Computed values

PBEsol ΔSCF on r²SCAN+rVV10 geometries gives a surface O atom (bonded to 3 In, and to Si of the adsorbate; 0.3 Å below the adsorbate-free surface's top heavy atom) beside the adsorbed product of the step O-H* + Si2Cl6 → O-Si(SiCl3)Cl2* + HCl (SiCl3 = trichlorosilyl) on hydroxylated bixbyite In2O3(111), with 3.4 bridging OH per nm² (coverage 0.56 per nm²) (remark: its lab check passed, but had no case like this; the product may have lower forms) a core-level O 1s binding energy (from the vacuum level of the adsorbate-free surface, calibrated to one measured line) of 535.27 eV and a core-level O 1s binding-energy shift (relative to the substrate's own line) of 1.22 eV. hybrid DFT (HSE06) predicts that C on Si's site near the interface of nitrided SiO2 on the polar faces of 4H-SiC (3.9 Å into the 4H-SiC from interface 2, the C face, (000-1), of 4H-SiC against nitrided SiO2, at a site bonded to 4 C) (remark: one site in one model; one charge is only metastable; this method missed its lab check) has a transition level above valence band of amorphous SiO2 (0/-1) of 6.02 eV, a transition level below conduction band of amorphous SiO2 (0/-1) of 1.45 eV, a transition level above valence band of 4H-SiC (0/-2) of 3.36 eV, a transition level below conduction band of 4H-SiC (0/-2) of -0.23 eV, a transition level above valence band of amorphous SiO2 (0/-2) of 5.68 eV and a transition level below conduction band of amorphous SiO2 (0/-2) of 1.79 eV. hybrid DFT (HSE06) gives P substituting for Si next to a C interstitial in 4H-SiC (lowest-energy configuration for each charge state) (remark: not checked against measurements) a change in formation energy at a hydrostatic volume change of -1.5% (charge -1, Fermi level at the valence band top) of 222 meV, a change in formation energy at a hydrostatic volume change of +1.5% (charge -1, Fermi level at the valence band top) of -218 meV, a change in formation energy at -2% biaxial strain in the (001) plane (charge -1, Fermi level at the valence band top) of 639 meV, a change in formation energy at +2% biaxial strain in the (001) plane (charge -1, Fermi level at the valence band top) of -851 meV, a change in formation energy at -1% strain under uniaxial stress along [100] in the most favourable orientation (charge -1, Fermi level at the valence band top) of -122 meV and a change in formation energy at +1% strain under uniaxial stress along [100] in the most favourable orientation (charge -1, Fermi level at the valence band top) of -287 meV. rev-vdW-DF2 gives the band of the skeletal bend at Al bonded to two Cl and two O (mixed with the In-O stretch of OH bonded to Al and In; one mode per cell) at the reacting site before the step O-H* + O-AlCl2* → (O)2AlCl* + HCl (earlier: AlCl3 monomer binds at O-H and loses Cl as HCl) on amorphous InGaZnO4 slab bearing 6.9 OH per square nanometer of surface (in-plane cell area of 1.2 nm²) (remark: such values missed their lab check in r2SCAN+rVV10; one small patch, and a learned potential made the glass; other bonds also changed, which the equation doesn't show; less sure, as it couples to atoms that were held) a harmonic wavenumber of 433 cm-1.